Calculated properties

[r2SCAN] TaV3Pt4 intermetallic (I4/mmm): ΔHf = -0.6 eV atom⁻¹